First-principles data

YAG (YAG), P$_{\mathrm{Al}}$, on the 24d site with 4 O neighbours at a mean 1.77 Å by r²SCAN => Bader charge of the P atom in charge state +2 3.89 e, Bader charge of the P atom in charge state 0 2.31 e
surface reaction CuO(hfac)(ads) → CuO(ads) + hfac(ads) on Cu(111), hfac: hexafluoroacetylacetonate by r²SCAN+rVV10//rev-vdW-DF2 (remark: the same calculation in rev-vdW-DF2 missed its lab check) => activation barrier relative to the adsorbed reactant 0.94 eV
β-silicon nitride, Mg$_{\mathrm{Si}}$–O$_{\mathrm{N}}$ complex, charge +1, spin 1, on the N site with 3 Si at a mean 1.74 Å, about C1 symmetry, nucleus: N with 2 Si at 1.73 to 1.74 Å and 1 Mg at 2.01 Å, 3.09 Å from the atom with the most spin by DD-PBE0 on HSE06 geometries => isotropic hyperfine parameter A$_{iso}$ of ¹⁴N 10.2 MHz, ¹⁴N anisotropic hyperfine constant b (A∥ = a + 2b) 17.0 MHz, ¹⁴N nuclear quadrupole coupling constant 4.50 MHz, site spin magnetisation (Voronoi-cell integration) 0.716 electrons
gaseous SiHFClBr, name: bromochlorofluorosilane by binary-encounter-Bethe (BEB) theory on Hartree-Fock orbitals with an ωB97M-V threshold (remark: not checked against measurements) => total electron ionization cross section at 12 eV 0.0783 Å², total electron ionization cross section at 15 eV 1.05 Å², total electron ionization cross section at 20 eV 3.38 Å², total electron ionization cross section at 30 eV 6.76 Å², total electron ionization cross section at 50 eV 9.55 Å², total electron ionization cross section at 70 eV 10.1 Å²
Ge(100)-(2×1), with one H on each dimer atom, etch step (*Ge)2(*GeH)GeF + HF(g) + H2O(g) → (*Ge)(*GeH)GeF2 + *GeH + H2O(g) (HF breaking the Ge-Ge back bond, with H2O as the proton's relay), 1.28 nm² cell by HSE06-D3(BJ)//r²SCAN+rVV10 with a ωB97M-V cluster correction (remark: r2SCAN+rVV10 missed its lab check on barriers) => reaction barrier measured from the adsorbed initial state 1.91 eV, E$_{TS}$ (relative to separated reactants) 0.93 eV, E(TS) − E(adsorbed products) 1.30 eV
isolated slab with 6 metal-atom layers built from bulk P42/nmc ZrO$_{2}$ in the (001) orientation, indexed on a 3.6 × 3.6 × 5.2 Å cell, in-plane lattice relaxed, with areas as cut, bare by r²SCAN on r²SCAN+rVV10 geometries (remark: not checked against measurements) => energy of the parent bulk crystal relative to the bulk monoclinic (P21/c) phase 79.8 meV per cation
reaction Ru(chd)(CO)* → Ru(chd)* + CO* on Ru(10-11), chd: 1,3-cyclohexadiene by rev-vdW-DF2 (remark: this method puts whole depositions too far uphill) => ΔE of reaction with adsorbates at infinite separation 0.14 eV
low-density a-InGaZnO$_{4}$ (ρ = 5.53 g/cm³), Ga atom (neighbours O at 1.83, 1.84 and 1.86 Å; H at 1.65 Å; nearest metal In at 3.06 Å; 1.65 Å from the defect) at an O vacancy holding two H (charge +1; as two H on metals; the missing O was bonded to 2 In, 1 Ga and 1 Zn; nearest metals Ga at 1.7 Å, Zn at 2.0 Å, In at 2.6 Å, In at 2.9 Å and Ga at 3.1 Å) by LAK on r²SCAN geometries (remark: a learned potential made the glass; the structure isn't a minimum in HSE06; this form is never the stable one in HSE06) => s-orbital spin population in the atom's PAW sphere 0.003 electrons, p-electron spin moment of the atom within its PAW sphere 0.004 electrons, local d spin magnetization in the PAW sphere 0.001 electrons
Cp2MoH2/O$_{2}$/H$_{2}$ thermal ALD process for Mo on Mo(321), doses: 10 Pa for 2 s then 100 Pa for 10 s then 100 Pa for 10 s, with 5 s purges by a mean-field microkinetic model on rev-vdW-DF2 (worse than guessing on published processes) (remark: this model missed its lab check; every site acts as a step edge in the model; the precursor already loosens a ligand as it lands; the model has no sink for the precursor's carbon, so any that stays limits growth; saturation is unsure, as dense layers rebuild the surface; self-limited growth) => net GPC (Mo, 300 °C) 2.0 atoms/nm², net GPC (Mo, 400 °C) 1.8 atoms/nm²
Al(C$_{2}$H$_{5}$)$_{3}$Cl* dissociation into Al(C$_{2}$H$_{5}$)$_{2}$Cl* and C$_{2}$H$_{5}$* on the Al/Sc-terminated Al$_{3}$Sc(111) surface by rev-vdW-DF2 (remark: this method puts whole depositions too far uphill) => ΔE of reaction with adsorbates at infinite separation -0.73 eV
amorphous Ga-Zn oxide (Ga:Zn = 1:2), O atom (bonded to 1 Ga and 2 Zn; to 1 Ga and 3 Zn without the defect; 3.17 Å from the defect) at an O vacancy holding two H (charge 0; as two H on metals; the missing O was bonded to 1 Ga and 3 Zn; nearest metals Zn at 1.6 Å, Ga at 1.9 Å, Zn at 1.9 Å, Zn at 3.0 Å and Zn at 3.2 Å) by r²SCAN (remark: such values missed their lab check; a learned potential made the glass) => ¹⁷O quadrupolar coupling constant C_Q 3.10 MHz, quadrupolar asymmetry 0.68
gas-phase dissociative electron attachment e⁻ + Hf(iPr)(OMe)3 → Hf(iPr)(OMe)2⁻ + OCH3 by PBE0-D3(BJ)//ωB97X-D3(BJ) (remark: not checked against measurements) => thermodynamic threshold energy at 0 K 4.88 eV
gaseous MoMe⁻, quintet, anion of: methylmolybdenum by ωB97M-V//ωB97X-D3(BJ) => septet electronic energy relative to the quintet 0.37 eV
amorphous Ga-Zn oxide (Ga:Zn = 1:1), Zn atom (bonded to 4 O; 3.65 Å from the defect) at an O vacancy holding one H (charge +1; as H on metal; the missing O was bonded to 2 Ga and 2 Zn; nearest metals Zn at 1.8 Å, Zn at 2.0 Å, Ga at 2.5 Å, Zn at 3.0 Å and Ga at 3.0 Å) by LAK on r²SCAN geometries (remark: such values missed their lab check; a learned potential made the glass) => ⁶⁷Zn NMR quadrupolar coupling parameter C_Q -20.6 MHz
MgCl$_{2}$ surface with (10$\bar{1}$4) orientation, ligand transfer Cl* + H(Me2amd) → Me2amd* + HCl (Me2amd = N,N'-dimethylacetamidinate), which hands Me2amd to a top Mg atom (originally bonded to 5 Cl), 1.56 nm² cell by r²SCAN+rVV10 (remark: not checked against measurements; the product has a lower form) => ΔE$_{r}$ from isolated reactants to desorbed products 0.99 eV, ΔE$_{des}$ of the gaseous product 0.61 eV
the product complex of the gas-phase ligand exchange Rh(CH2CHCH2)3 + BH3 → RhH(CH2CHCH2)2 + BH2CH2CHCH2, singlet by PBE0-D3(BJ)//ωB97X-D3(BJ) (remark: not checked against measurements) => enthalpy minus the summed enthalpies of the isolated reactants, all at 298 K -120.0 kJ mol⁻¹
GaN (gallium nitride), N$_{\mathrm{i}}$, charge 0, spin 1/2, about Cs symmetry, nucleus: Ga with 4 N at 1.89 to 1.94 Å, 2.63 Å from the atom with the most spin, mean of 2 alike by HSE => nuclear quadrupole coupling constant (NQCC) of gallium-69 24.0 MHz, η$_{EFG}$ 0.35, site spin magnetisation (Voronoi-cell integration) 0.031 electrons, s-orbital spin population in the atom's PAW sphere 0.011 electrons, atomic p spin population ρ$_{p}$ (PAW sphere) 0.029 electrons, d-projected spin magnetization within the atom's PAW sphere 0.009 electrons
Cl-loss channel forming NCl⁻ in DEA to gaseous NCl$_{2}$ by PBE0-D3(BJ)//ωB97X-D3(BJ) (remark: not checked against measurements) => thermodynamic threshold energy at 0 K 1.42 eV
CH$_{2}$CHC dissociation into CH$_{2}$ and CHC on the Si-terminated (011) surface of PtSi (lattice axes b < a < c) by rev-vdW-DF2 => C–C distance at the transition state (breaking bond) 2.35 angstrom, imaginary frequency of the transition state (magnitude, rigid slab) 364 cm-1, Bader charge on the adsorbate in the transition state (net) -1.53 e, ΔZPE‡ (forward) -0.13 eV
bare (110) face of RuAl, O atom (in CO; bonded to C; one of 2 alike) of reacted dicobalt hexacarbonyl tert-butylacetylene (split into C10H9Co2O4 (on Al and Ru), 2 × CO (on Ru) and H (on Ru)), coverage 1.00 per nm² by PBEsol ΔSCF on r²SCAN+rVV10 geometries (remark: its lab check passed, but had no case like this; other products may be lower) => binding energy E$_{b}$ of the oxygen 1s level with respect to the Fermi energy after calibration to one experimental line 531.70 eV
the gas-phase dissociative electron attachment e⁻ + InH3(AsH3) → InH2(AsH3)⁻ + H by B2GP-PLYP-D3(BJ)//ωB97X-D3(BJ) (remark: not checked against measurements) => thermodynamic threshold energy at 0 K 1.75 eV
an isolated pair of neutral Be and C atoms, lowest electronic state found by scalar-relativistic r²SCAN => energy of the second-lowest electron configuration found relative to the lowest at r = 1 Å 0.15 eV, energy of the second-lowest electron configuration found relative to the lowest at r = 1.1 Å 0.53 eV, energy of the second-lowest electron configuration found relative to the lowest at r = 1.2 Å 0.04 eV, energy of the second-lowest electron configuration found relative to the lowest at r = 1.3 Å 0.39 eV, energy of the second-lowest electron configuration found relative to the lowest at r = 1.4 Å 0.61 eV
gas-phase dissociation Zr(SiMe3)Cl3 → Zr(SiMe3)Cl2 + Cl by r²SCAN-D4//ωB97X-D3(BJ) (remark: not checked against measurements) => bond strength (BDE, 0 K) 5.30 eV
2H-tungsten disulfide, Ni$_{\mathrm{W}}$, in the growth that favours it most, with chemical potentials relative to the elements of -0.71 eV for Ni and -2.04 eV for W by r²SCAN+rVV10 with HSE06 band edges (remark: the defect may not keep this charge in a larger cell; not checked against measurements) => formation energy at the VBM for charge state +2 3.82 eV
Ir (iridium) (space group Fm$\bar{3}$m, No. 225), freestanding 0.68 nm (110) film, 5 atomic layers, with 9.5 F atoms/nm² adsorbed in an ordered layer on the top face by r²SCAN (remark: not checked against measurements; magnetic here, unlike the bulk, perhaps spuriously) => adsorption energy per F atom relative to ½ F$_{2}$ (negative = bound, no ZPE) -2.96 eV
a-SrTiO$_{3}$, reaction Ti-O + H2O → Ti-OH + H-O of one molecule with one Ti-O bond, at one 1.8 Å bond picked for a low transition state, with the attacked Ti bonded to 5 O, and the leaving O to 1 Ti and 3 Sr at angles of 100°, 100° and 106° to the bond by transition-state theory on r²SCAN+rVV10 (remark: not checked against measurements; a learned potential made the glass; other bonds change too; may be several orders of magnitude too high; the search is unsure in glasses with a metal; includes the molecule's move from another atom, where it may react more easily; rough, as the saddle's unstable mode wasn't resolved; the attacked bond doesn't fully break; a higher saddle may lie on the way; no tunnelling or back reaction) => log₁₀ of the elementary-step rate constant in s⁻¹ once the molecule has reached the bond, at 25 °C 8.0
SiC (space group P63mc), In on Si's site at the C core of the basal 30° Shockley partial, 4H polytype, Burgers vector 1/3⟨1-100⟩, line along ⟨11-20⟩, glide plane (0001), core structure: glide set, with its core atoms paired along the line, one defect per 12.3 Å of line by r²SCAN (remark: this method missed its lab check in Si) => dislocation binding energy of the defect with charge -1, positive if attractive 0.93 eV, dislocation binding energy of the defect with charge 0, positive if attractive 1.45 eV
hydroxylated α-Al$_{2}$O$_{3}$(0001) with 15.3 bridging OH/nm², reaction O-H* + Al(OiPr)3 → O-Al(OiPr)2* + iPrOH (first ligand exchange), 1.37 nm² cell by r²SCAN+rVV10 (remark: other bonds change too) => zero-point energy correction to the reaction energy from the separated reactants to the separated products -0.01 eV
gas-phase reaction Al(dmap)Cl2 → Al(CH3)Cl2 + CH3N(CH3)CH2CHO, dmap: 1-dimethylamino-2-propoxide by ωB97M-V//PBE0-D3(BJ) (remark: not checked against measurements) => Δ$_{r}$H(298 K) 299.3 kJ mol⁻¹
amorphous TiO2 with 4.1 OH per nm², reaction HfI4 → HfI3* + I*, 1.46 nm² cell by ωB97M-V//r²SCAN+rVV10 (remark: not checked against measurements; one patch of a glass that a learned potential made; other bonds change too) => reaction energy from the separated reactants to the adsorbed products -1.71 eV
hydrogen interstitial defect in a-Sn-Zn-O, Sn/Zn = 1/2, charge -1, as a hydroxyl whose O is bonded to Sn at 2.10 Å, Sn at 2.11 Å, with the next O 2.05 Å from H by r²SCAN (remark: a learned potential made the glass; this method's wavenumbers just missed their lab check) => harmonic wavenumber of the O–H stretching mode 3503 cm-1, O–H bond distance 0.977 angstrom, q$_{Bader}$(H) 0.60 e
Nb$_{2}$N (diniobium nitride) (space group P$\bar{3}$1m, No. 162), vacancy-assisted Cu migration, on Nb's site, paired with a vacancy of Nb by optB86b-vdW on r²SCAN geometries (remark: not checked against measurements; activation energies built on it missed their lab check) => activation energy for migration within the (001) plane 2.75 eV, E$_{m}$ (3D), upper bound 3.00 eV, highest transition-state energy among the impurity hops, referenced to the ground-state impurity–vacancy complex 2.75 eV